Q: What does r2SCAN+rVV10 give for Pb2Mn2Ca in I4/mmm (antiferromagnetic order between adjacent (001) planes) (remark: doubtful: it includes the strain energy of another functional's geometry)?
A: The total energy relative to the ferromagnetically initialized calculation is -9.64 meV per Mn atom.

Q: What does rSCAN give for Mn2CdO3 in C2/m (treated as non-magnetic) (remark: doubtful: it includes the strain energy of another functional's geometry)?
A: The total energy relative to the ferromagnetically initialized calculation is 2219 meV per Mn atom.

Task: estimate the AM05 result for defect chalcopyrite Ga2MnS4 (treated as non-magnetic) (remark: doubtful: it includes the strain energy of another functional's geometry).
Answer: total energy relative to the ferromagnetically initialized calculation 1651 meV per Mn atom

Q: What does SCAN give for BiMn2SbO6 in R3 (no spin) (remark: doubtful: it includes the strain energy of another functional's geometry)?
A: The total energy relative to the ferromagnetically initialized calculation is 1917 meV per Mn atom.